Ni on Ga's site in zinc-blende GaP [F-43m] was studied in r2SCAN meta-GGA, where its distance from the Ni atom to its nearest neighbour, P (charge 0) equals 2.26 Å, its displacement of the Ni atom from the lattice site (charge 0) equals 0.06 Å, its distance from the Ni atom to its nearest neighbour, P (charge -1) equals 2.23 Å, its displacement of the Ni atom from the lattice site (charge -1) equals 0.10 Å, its distance from the Ni atom to its nearest neighbour, P (charge -2) equals 2.20 Å and its displacement of the Ni atom from the lattice site (charge -2) equals 0.03 Å.